First-principles data

oxygen on a monolayer of Rh on Ru(0001), after 30 L of O2 at 200 K
functional: BEEF-vdW (VASP)
incremental adsorption energy per atom for the last O atoms: -1.59 eV
average oxygen chemisorption energy: -1.64 eV

Si migration along O-Si⁴⁺-O in amorphous SiO2 (model A, around site 30, Si-O-Si angles 127° and 132°)
functional: HSE06 (CP2K, on a learned potential's structure, auxiliary basis: admm-tz2p, cutoff ry: 800)
net energy change on hopping: 1.47 eV

(10-13) Ru GB with S solute occupying the substitutional site with more free volume
functional: r2SCAN
E_seg per defect: -0.84 eV
grain-boundary energy γGB: 0.19 J/m²
grain boundary expansion: 0.832 Å

reaction between HF and the H2Si group in an H-passivated Si2O2 ring cluster
functional: CCSD(T) at the basis limit
activation energy Ea: 0.405 eV
energy of products relative to reactants: -1.700 eV